Calculated properties

1. orthorhombic Al2PAs in Pmc21, +1.5% uniaxial strain along [100]: PET-OMat-S (machine-learned potential) E_strain 1.729 meV atom⁻¹, longitudinal stress in uniaxial tension (+) or compression (−) 1.661 GPa